YZn3N3 (yttrium zinc nitride) [P63/mmc, No. 194]; PET-OMat-S+D3(BJ) (machine-learned potential); bulk modulus 151 GPa
TaS2H [R3m, No. 160], neutral S vacancy (site 2 of 2), 28-atom supercell, elemental reference states; MACE-MPA-0+D3(BJ) (machine-learned potential); defect formation energy 2.64 eV
Nb10FeCo intermetallic [I4/mmm, No. 139]; MS0; net moment 0.13 μB/atom
TaNb3Co6Cu2 [Cm], neutral Cu-on-Nb antisite (next to 10 Co, 2 Cu, 3 Nb and 1 Ta), 36-atom cell; DFT-r2SCAN; mean outward shift of the defect site's first shell of neighbours -0.026 Å; largest shift of a host atom 0.209 Å
ScTaO4 [Pmn21], (100) surface, 5.9 Å film; rMS-RPBEl (remark: doubtful: it includes the strain energy of another functional's geometry); surface energy 0.42 J/m2
HfSn2SiO8 [I-4m2, No. 119], neutral Si vacancy, simulation box of 48 atoms; DFT-r2SCAN; net spin moment of the cell 4 μB; largest spin moment on one atom 0.741 μB
KCdBiCl6 (potassium cadmium bismuth chloride) [P312, No. 149], (11-20) face, 13.8 Å thick; DFT-HSE06; surface energy 0.16 J/m2
TiV7 intermetallic [R-3m, No. 166], Ta at the Ti position, substituted fraction x = 1/4; DFT-PBEsol; lattice constant a 8.464 Å; lattice constant c 10.37 Å; mean distance from the doped site to its 14 nearest neighbours 2.801 Å; change in volume per atom 0.450 %
VMoNbS6, neutral S vacancy (next to 1 Mo and 2 Nb) in a sheet, 27-atom cell; DFT-r2SCAN; theoretical widest gap near the Fermi level 0.659 eV; theoretical gap between filled and empty levels 0.066 eV
ZrB2 (zirconium boride), (10-11) film, thickness: approx. 13 Å; v2-sregTM; density of states within about 0.2 eV of the Fermi level 0.213 states/eV per atom
Ir2ZnAl intermetallic [Fm-3m, No. 225], (1 1 0) face, 6.3 Å thick; DFT-PBEsol (remark: doubtful); density of states within about 0.2 eV of the Fermi level 0.718 states/eV per atom
Ti2Ni [Fd-3m], Ag substituting for Ti (6-fold site), 1 in 16; DFT-r2SCAN; substitution energy 1.31 eV